{"formula": "InGaZnO4 in the amorphous phase", "case": "O atom (neighbours Ga at 1.85 Å (which has 4 O), In at 2.12 Å (5 O), In at 2.15 Å (5 O); 3.6 Å from the defect) at an O vacancy (charge 0; the missing O was bonded to 3 In and 1 Ga; nearest metals Ga at 1.4 Å, In at 1.9 Å, In at 2.2 Å, In at 2.6 Å and Ga at 3.4 Å)", "xc": "r2SCAN with a full core hole", "remark": "such values missed their lab check; a learned potential made the glass", "ΔE_onset (O K-edge XAS, relative to the same atom without the defect) [eV]": -0.11, "O K-edge XAS spectral centroid relative to that of the same atom in the absence of the defect [eV]": 0.33}
{"formula": "amorphous phase of In-Ga-Zn-O with 1:3:2 cation stoichiometry", "case": "O atom (of a hydroxyl; neighbours Ga at 1.89 Å (which has 4 O), Zn at 2.10 Å (4 O); H at 0.970 Å; 0.97 Å from the defect) at interstitial H (charge +1; as a hydroxyl; nearest metals Ga at 2.3 Å, Zn at 2.4 Å, Ga at 3.3 Å, Zn at 3.3 Å and Zn at 3.4 Å)", "xc": "r2SCAN with half a core hole", "remark": "such values missed their lab check; a learned potential made the glass", "ΔE_onset (O K-edge XAS, relative to the same atom without the defect) [eV]": 2.12, "O K-edge XAS spectral centroid relative to that of the same atom in the absence of the defect [eV]": 1.11}
{"formula": "amorphous phase of In-Ga-Zn-O with 3:1:1 cation stoichiometry", "case": "O atom (of a hydroxyl; neighbours Zn at 2.12 Å (which has 4 O), In at 2.22 Å (6 O), In at 2.23 Å (5 O); H at 0.975 Å; 0.97 Å from the defect) at interstitial H (charge +1; as a hydroxyl; nearest metals In at 2.5 Å, Zn at 2.6 Å, In at 2.8 Å, In at 2.8 Å and Zn at 2.8 Å)", "xc": "LAK with a full core hole on r2SCAN geometries", "remark": "such values missed their lab check; a learned potential made the glass; includes a lasting rearrangement of the glass", "ΔE_onset (O K-edge XAS, relative to the same atom without the defect) [eV]": 2.41, "O K-edge XAS spectral centroid relative to that of the same atom in the absence of the defect [eV]": 1.06}
{"formula": "amorphous phase of In-Ga-Zn-O with 2:1:1 cation stoichiometry", "case": "O atom (neighbours Ga at 1.84 Å (which has 3 O), In at 2.13 Å (6 O), In at 2.15 Å (6 O); 3.07 Å from the defect) at an O vacancy (charge 0; the missing O was bonded to 1 In, 1 Ga and 1 Zn; nearest metals Zn at 1.5 Å, Ga at 1.7 Å, In at 2.1 Å, Ga at 2.9 Å and Zn at 3.5 Å)", "xc": "LAK with a full core hole on r2SCAN geometries", "remark": "such values missed their lab check; a learned potential made the glass", "ΔE_onset (O K-edge XAS, relative to the same atom without the defect) [eV]": -0.41, "O K-edge XAS spectral centroid relative to that of the same atom in the absence of the defect [eV]": 0.12}
{"formula": "a-In-Zn-O (cation ratio In:Zn = 1:3)", "case": "O atom (neighbours Zn at 2.02 Å (which has 4 O), Zn at 2.04 Å (4 O), Zn at 2.05 Å (4 O), In at 2.20 Å (5 O); 2.07 Å from the defect) at an O vacancy (charge +2; the missing O was bonded to 1 In and 3 Zn; nearest metals Zn at 1.9 Å, In at 2.6 Å, Zn at 2.7 Å, Zn at 2.7 Å and Zn at 3.1 Å)", "xc": "r2SCAN with a full core hole", "remark": "such values missed their lab check; a learned potential made the glass", "ΔE_onset (O K-edge XAS, relative to the same atom without the defect) [eV]": 0.52, "O K-edge XAS spectral centroid relative to that of the same atom in the absence of the defect [eV]": -0.39}
{"formula": "amorphous phase of In-Ga-Zn-O with 10:1:1 cation stoichiometry", "case": "O atom (neighbours In at 2.09 Å (which has 5 O), In at 2.13 Å (4 O), Zn at 2.17 Å (4 O), In at 2.39 Å (5 O); 1.39 Å from the defect) at an O vacancy (charge +2; the missing O was bonded to 4 In; nearest metals In at 2.1 Å, In at 2.4 Å, In at 2.6 Å, In at 2.6 Å and Zn at 3.4 Å)", "xc": "r2SCAN with a full core hole", "remark": "such values missed their lab check; a learned potential made the glass", "ΔE_onset (O K-edge XAS, relative to the same atom without the defect) [eV]": -0.04, "O K-edge XAS spectral centroid relative to that of the same atom in the absence of the defect [eV]": -0.87}
{"formula": "In2O3 in the amorphous phase", "case": "O atom (neighbours In at 2.05 Å (which has 4 O), In at 2.12 Å (6 O), In at 2.20 Å (5 O); 2.12 Å from the defect) at an O vacancy (charge +2; the missing O was bonded to 4 In; nearest metals In at 2.2 Å, In at 2.5 Å, In at 2.9 Å, In at 3.0 Å and In at 3.6 Å)", "xc": "r2SCAN with a full core hole", "remark": "such values missed their lab check; a learned potential made the glass", "ΔE_onset (O K-edge XAS, relative to the same atom without the defect) [eV]": -0.28, "O K-edge XAS spectral centroid relative to that of the same atom in the absence of the defect [eV]": -0.40}
{"formula": "amorphous In-Ga-Zn oxide (In:Ga:Zn = 5:1:3)", "case": "O atom (of a hydroxyl; neighbours In at 2.18 Å (which has 6 O), In at 2.19 Å (6 O), In at 2.27 Å (5 O); H at 0.984 Å; 0.98 Å from the defect) at interstitial H (charge +1; as a hydroxyl; nearest metals In at 2.3 Å, In at 2.5 Å, In at 2.6 Å, Ga at 2.6 Å and In at 3.2 Å)", "xc": "r2SCAN with a full core hole", "remark": "such values missed their lab check; a learned potential made the glass", "ΔE_onset (O K-edge XAS, relative to the same atom without the defect) [eV]": 2.24, "O K-edge XAS spectral centroid relative to that of the same atom in the absence of the defect [eV]": 0.92}